Formula	Space group	System	Method	Remark	Spin population summed over all K atoms [electrons]	Spin population summed over all Mg atoms [electrons]	Spin population summed over all O atoms [electrons]	Spin population summed over all Si atoms [electrons]
quartz (silicon(IV) oxide)	P3_221	magnesium–potassium complex (Mg_Si–K_i), q = 0, S = 1/2, approximately C1 symmetry	PBEsol on HSE06 geometries	HSE06, which gave the structure, may spread the hole too far	0.01	-0.01	0.99	0.01